At the BEEF-vdW on rescaled rev-vdW-DF2 geometries level, outward diffusion of B at the stepped Ru(10-15) surface (1.0 B atoms/nm², from its most stable site 2.15 to 4.3 Å deep to that up to 2.15 Å deep) (remark: not checked against measurements; not the effective barrier, as the route passes a lower minimum that would trap the atom) shows an energy of the saddle point relative to the starting site (without zero-point energy) of 1.53 eV. At the TASK level, an O vacancy near the monoclinic-ZrO2(001)/amorphous-SiO2 interface (at a depth of 0.5 Å inside the monoclinic ZrO2, measured from interface 2, bonded to 1 Si and 2 Zr) (remark: one site in one model; a nearby site is lower; a lower state of another sort isn't counted; the same calculation in HSE06 missed its lab check) shows an effective correlation energy U (charge +1) of -1.19 eV. According to rev-vdW-DF2//r2SCAN+rVV10, the etch step *InBr + Br2(g) → *InBr-Br + Br (on 1 P), where Br is shared with In (Br2 splitting its Br-Br bond; once the site has reacted with 1 Br2) on bare InP(110) (1.47 nm² cell) (remark: not checked against measurements; a higher saddle may lie on the way; a lower path may exist; the saddle covers only a later part of the step) has an activation barrier (from the start of the path) of 0.50 eV and a transition-state energy (relative to the separated reactants) of -1.67 eV. According to hybrid DFT (HSE06), Ga on Si's site next to interstitial O in 4H-SiC (space group P63mc) (in its lowest form at each charge) (remark: the pair may not be bound; not checked against measurements) has a relaxation volume (charge -1, Fermi level at the valence band top) of 14.6 Å³, a relaxation volume (charge -1, Fermi level at the conduction band bottom) of 14.2 Å³, a slope of the formation energy with tensile biaxial strain in the (001) plane (charge -1, Fermi level at the valence band top) of -451 meV/%, a slope of the formation energy with tensile strain under uniaxial stress along [100] (charge -1, Fermi level at the valence band top, minimum over orientations) of -244 meV/% and a slope of the formation energy with tensile strain under uniaxial stress along [100] (charge -1, Fermi level at the valence band top, maximum over orientations) of -48 meV/%. According to DFT-PBEsol, a random distribution of Cu on the Rh sublattice of Rh (space group No. 225) (2.9 defects per 100 lattice sites) has a density of states at the Fermi level of 1.2 states/(eV atom). At the r2SCAN on r2SCAN+rVV10 geometries level, an O atom (in CHO2; bonded to C, and to Hf of the surface) of reacted HCOOH (split into CHO2 (on Hf) and H (on N)) on monoclinic HfO2(001) after amination, with bridge-bonded NH2 at 3.8 nm⁻² and bridge-bonded OH at 3.8 nm⁻² (coverage = 0.95/nm2) (remark: the surface is metastable, as it has a lower form; other products may be lower) shows a Bader charge of O (ground state) of -1.22 e, a Bader charge of O (with the core hole, counting its charge) of -0.70 e and an adsorbate's gain of Bader electrons with the core hole (which overstates the charge transfer) of 0.22. At the DFT (r2SCAN) level, an As dangling bond (backed by two Ga and one As) near the interface of Al2O3 on As-terminated GaAs(001) (1.2 Å into the GaAs from interface 1, the upper As-terminated (001) face of GaAs against Al2O3, total charge 0, reaction: As-H → bare As + H in a nearby bond) (remark: one path at one site in one model; the products have a lower arrangement; not checked against measurements) shows a reverse barrier of 0.62 eV and a reaction energy (final less initial state) of 0.41 eV. According to RPBE//rev-vdW-DF2, Si3H8* → SiH3SiH2SiH2* + H* on Nb-precovered, Si-terminated NbSi2(10-12) (16.9 Nb/nm²) (lateral cell area: 1.53 nm²) (remark: the surface itself rearranges; the layer rearranges into a lower form than its reference; the layer is metastable; no saddle, as the path falls straight to the products; a reactant or product has no intact minimum; further bonds break past the saddle) has an energy of the proposed path's top relative to the gas-phase reactant of -1.44 eV. According to r2SCAN+rVV10, the reaction O-H* + Ti(OEt)4 → O-Ti(OEt)3* + EtOH (first ligand exchange) on hydroxylated α-Al2O3(0001) with 15.3 bridging OH per nm² (lateral cell size 1.37 nm²) has a highest occupied level of the slab (after the step, with any gaseous product gone, relative to vacuum) of -5.65 eV, a lowest unoccupied level of the slab (after the step, with any gaseous product gone, relative to vacuum) of -1.78 eV and a change in the cell's outward dipole (after the step, with any gaseous product gone, from the surface before the step) of -0.06 e Å. At the r2SCAN with semicore states level, an O atom (bonded to 2 In and 1 Ga at 1.80 to 2.16 Å) in amorphous In-Ga-Zn oxide (In:Ga:Zn = 3:2:1) (defect-free, quenched sample 6) (remark: such values missed their lab check; a learned potential made the glass) shows a quadrupole coupling C_Q of ¹⁷O of 5.13 MHz. According to DFT (r2SCAN), a complex of one oxygen vacancy and 2 hydrogen atoms near the interface of orthorhombic-phase Hf0.5Zr0.5O2(100) on amorphous Al2O3 (depth in a-Al2O3 = 0.0 Å, relative to interface 1) (remark: one site in one model; shallow levels aren't counted; the passivant doesn't stay bonded at the defect; a nearby site is lower; a lower state of another sort isn't counted; its depth differs with its charge) has a stable charge with the Fermi level at the VBM of orthorhombic Hf0.5Zr0.5O2 of 4 e and a stable charge with the Fermi level at the CBM of orthorhombic Hf0.5Zr0.5O2 of 0.00 e. According to r2SCAN on HSE06 geometries, La_Hf–La_Hf in zircon-type HfSiO4 (charge state -1, total spin 1/2, point group close to C2h) has a net spin on all the Hf atoms of -0.01 electrons, a net spin on all the La atoms of 0.03 electrons, a net spin on all the O atoms of 1.00 electrons and a net spin on all the Si atoms of -0.02 electrons. At the harmonic transition-state theory on optB88-vdW//rev-vdW-DF2 level, the surface reaction CH3CHCH2NCH3* → CH3CHCHNCH3* + H* over θ-CuAl2(101) (Al/Cu termination) (remark: the same calculation in rev-vdW-DF2 missed its lab check on barriers) shows a log10 of the backward rate constant in s⁻¹ (300 °C, per site at unit coverages) of 4.3. At the RPBE//rev-vdW-DF2 level, the surface reaction Si2Cl6(ads) → SiCl2SiCl3(ads) + Cl(ads) on Co/Si-terminated CoSi(100) initially covered with CO at 3.4 per nm² (lateral cell area: 1.17 nm²) (remark: the reactant is unbound in this method, so this means little) shows an activation barrier from the adsorbed reactant of 0.06 eV. According to r2SCAN with half a core hole, an O atom (neighbours Zn at 1.88 Å (which has 4 O), Zn at 1.93 Å (4 O), Zn at 2.11 Å (4 O), In at 2.13 Å (3 O); 2.5 Å from the defect) at an O vacancy (charge 0; the missing O was bonded to 2 In and 2 Zn; nearest metals In at 1.9 Å, In at 1.9 Å, Zn at 2.2 Å, Zn at 2.3 Å and Ga at 3.4 Å) in amorphous InGaZnO4 generated with a cooling rate of 3 K/ps (broadening = 1 eV, energy calibrated to expt. ZnO peak) (remark: not checked against measurements; a learned potential made the glass) has a peak cross-section of the O K-edge absorption (1st of 4 peaks) of 1.03 Mb, a peak cross-section of the O K-edge absorption (2nd of 4 peaks) of 0.98 Mb, a peak cross-section of the O K-edge absorption (3rd of 4 peaks) of 0.60 Mb and a peak cross-section of the O K-edge absorption (4th of 4 peaks) of 0.54 Mb. According to DD-RSH-CAM, Cr_i in α-GeSe (space group No. 62) (remark: a lower state may be missing; a further charge may be stable; this method missed its lab check) has a lowest stable charge of -1 e. At the r2SCAN+rVV10 with HSE06 band edges + a hydrogenic model with r2SCAN's band mass level, K_Ge in ordered GeSe0.25S0.75 (space group No. 2) (an ordered alloy, on the 2i site with 3 S neighbours at a mean 2.44 Å, with chemical potentials relative to the elements of 0 eV for K and 0 eV for Ge) (remark: not checked against measurements) shows a formation energy with Fermi level at valence band top (charge 0) of -1.30 eV. At the transition-state theory on r2SCAN+rVV10 level, a single iron atom on the (100) face of copper (remark: this method missed its lab check on barriers) shows a rate per path of hopping in the easiest direction (25 °C) of 2600 s⁻¹, a rate per path of hopping in the easiest direction (100 °C) of 190000 s⁻¹, a rate per path of hopping in the easiest direction (250 °C) of 2.4e+07 s⁻¹ and a rate per path of hopping in the easiest direction (400 °C) of 3.6e+08 s⁻¹. According to optB86b-vdW on r2SCAN geometries, dissolved Ca in Al3Sc (space group Pm-3m) (rich limits set by the pure elements or spontaneous vacancies, ignoring other compounds) (remark: the same calculation in r2SCAN missed its lab check) has an equilibrium activation energy of diffusion by Al vacancies, from its most stable site (Al-rich) of 4.87 eV and an equilibrium activation energy of diffusion by Al vacancies, from its most stable site (Sc-rich) of 1.67 eV. At the r2SCAN molecular dynamics level, the recoil ejection of O from the surface of fluorinated bixbyite-type In2O3(111) with a bridging F density of 3.4 nm⁻² (PKA: O, 3 O-In bonds to the surface, depth 0.63 Å below the highest atom, recoil energy 7.463 eV at polar angle 50° from the outward normal, random unblocked azimuth, 1.78 nm² cell, 0 K, single MD trajectory) shows a greatest force pulling the O back of 2.23 eV/Å, a rise of the O at the greatest force of 1.46 Å, an angle of its flight from the normal (as the O comes clear) of 61 degrees, a kinetic energy of its lateral motion (as the O comes clear) of 0.41 eV, a kinetic energy of the slab (as the O comes clear) of 0.71 eV and a largest displacement in the slab (as the O comes clear) of 0.49 Å. At the r2SCAN on HSE06 geometries level, F_O–Zn_Ga in beta-Ga2O3 (space group No. 12) (charge +1, spin 1/2, on the Ga site with 4 O at a mean 1.84 Å and the O site with 3 Ga at a mean 1.91 Å, about C1 symmetry, nucleus: Ga with 6 O at 1.92 to 2.07 Å, 2.03 Å from the atom with the most spin) (remark: the isotropic part lacks core polarization; in a test radical the isotropic part was over 25% off the all-electron value) shows an isotropic ⁶⁹Ga hyperfine coupling a of -48.0 MHz and an axial ⁶⁹Ga hyperfine coupling b (A∥ = a + 2b) of -0.32 MHz. According to HISS, Au on Si's site next to interstitial Li in diamond cubic Si (space group Fd-3m) (net spin 3 μB at charge +1 and 2 μB at charge 0) (remark: the spin is unsure; such values missed their lab check) has a vertical emission energy if radiative (electron capture at charge +1) of 0.91 eV, a vertical photoionization energy (electron release from charge 0) of 1.14 eV, a vertical emission energy if radiative (hole capture at charge 0) of 0.28 eV and a vertical photoionization energy (hole release from charge +1) of 0.51 eV. According to HSE06 on r2SCAN geometries, an O atom (bonded to 4 In; 3.55 Å from the defect) at interstitial H (charge -1; as H on metal; nearest metals Ga at 1.6 Å, In at 2.3 Å, In at 3.0 Å, Ga at 3.4 Å and In at 3.5 Å) in non-crystalline In-Ga oxide of metal composition In:Ga = 3:1 (remark: such values missed their lab check; a learned potential made the glass; usually not the lowest form at this charge; includes a lasting rearrangement of the glass) has a quadrupole coupling C_Q of ¹⁷O of -1.76 MHz. At the RPBE//rev-vdW-DF2 level, the reaction Ir(CH2CHCHCH2)(Cp)* → Ir(Cp)* + CH2CHCHCH2* on Ir(111) precovered with 1.9 (Cp) per nm² (1.61 nm² cell) (remark: the layer has a lower arrangement that the search missed; DFT didn't follow the whole path; the reactant is unbound in this method, so this means little) shows an activation barrier from the adsorbed reactant of 2.09 eV. At the HSE06 on r2SCAN geometries level, a Zn atom (bonded to 4 O; 3.00 Å from the defect) at an O vacancy with one H 2.3 Å away (charge -1; as H on metal; the missing O was bonded to 3 In and 1 Ga; the metals nearest to the vacant site are Ga at 1.8 Å, In at 2.1 Å, In at 2.3 Å, In at 2.7 Å and Zn at 3.0 Å) in amorphous phase of In-Ga-Zn-O with 3:1:2 cation stoichiometry (remark: such values missed their lab check; a learned potential made the glass; the structure isn't a minimum in HSE06; it may ionize in a larger cell; metals trap two of the electrons, and in HSE06 such forms are almost never as stable as charge +1) shows a quadrupole coupling C_Q of ⁶⁷Zn of 27.9 MHz. According to r2SCAN-D4//ωB97X-D3(BJ), gas-phase protolytic ligand exchange between TaF5 and CH3C(O)OH forming Ta(CH3C(O)O)F4 and HF (remark: the same calculation in ωB97M-V missed its lab check on transition metals' reaction enthalpies) has a reaction enthalpy at 298 K of -11.5 kJ/mol. At the r2SCAN + a Boltzmann size-effect model level, Ca2Pt2Cd (space group No. 71) (J ⟂ [11-1] within the (101) surface plane, single crystal, Fuchs-Sondheimer-type diffuse surfaces with p = 0) (remark: not checked against measurements; its bulk resistivity comes from a calculation that missed its lab check) shows a square-wire resistivity at 295 K (5 nm wide) of 44.6 μΩ cm, a square-wire resistivity at 295 K (10 nm wide) of 27.6 μΩ cm and a square-wire resistivity at 295 K (20 nm wide) of 19.0 μΩ cm. At the r2SCAN+rVV10 on rescaled r2SCAN geometries level, P_i in W (space group No. 223) (at 1 bar P2, assuming no compound formation) (remark: not checked against measurements) shows a log10 of the solubility in P atoms per host atom (100 °C) of -44.7, a log10 of the solubility in P atoms per host atom (400 °C) of -27.0 and a log10 of the solubility in P atoms per host atom (800 °C) of -18.8. According to DFT-PBEsol, Cu migration in bulk fcc Au (remark: the same calculation in r2SCAN missed its lab check) has a migration barrier of the pair of substitutional Cu and a vacancy on Au sites of 0.64 eV. According to PBEsol on r2SCAN geometries, interstitial Ga in amorphous ZrB2 (starting positions at the largest voids, after relaxation, mean over sites) (remark: the same calculation in r2SCAN missed its lab check; a learned potential made the glass; single hops understate the barrier to diffusion) has a barrier of the easiest single hop of 1.84 eV and a solution energy at the easiest hop's saddle (against bulk Ga) of 2.28 eV. According to HSE06 ΔSCF on r2SCAN+rVV10 geometries, a C atom (bonded to O and 2 C; one of 2 alike) of intact adsorbed acetylacetone (enol) on hydroxylated anatase TiO2(001), with 4.7 terminal OH per nm² (coverage 0.78 per nm²) (remark: not checked against measurements; the real surface's full reconstruction is left out; less sure, as electrons probably drifted into a level that the hole pulls down) has a core-level C 1s binding-energy shift (relative to C bonded to O and 2 C in gaseous Hacac, C-O 1.25 Å, C-C 1.43 to 1.50 Å) of 0.26 eV. According to optB88-vdW//rev-vdW-DF2, the Zr(C2H5)Br3* → Zr(C2H4)Br3* + H* step on Al-terminated D0₂₃-ZrAl3(110) (remark: the same calculation in rev-vdW-DF2 missed its lab check; the barrier may be too low, as DFT didn't follow the whole path) has an activation barrier from the adsorbed reactant of 0.72 eV.